First-principles data

r2SCAN+rVV10 run on As1 La4 Sb1 Te2 (P2/m, monoclinic) finished: n(La 5d) per atom summed over filled states = 2.1, n(La 4f) per atom summed over filled states = 0.2, DOS-weighted average of E − E_F over occupied La 4f states = -2.12 eV, n(Sb 5s) per atom summed over filled states = 1.4, DOS-weighted average of E − E_F over occupied Sb 5s states = -9.29 eV, n(Sb 5p) per atom summed over filled states = 3.7